First-principles data

Calculations on a sheet of 1T-PtSe2 in P-3m1 (2 layers) with r²SCAN+D3(BJ) yield an ionization potential (IP) of 5.26 eV.

With r²SCAN, we obtain for a Pb-on-Sb substitution (Pb_Sb) in Bi2SbSe3 in P-3m1 (1 in 4) a cell length a of 4.552 angstrom, a lattice parameter c of 9.210 angstrom, an average distance from the dopant site to its 6 nearest neighbors of 3.108 angstrom and a relative change in volume per atom of 1.092 %.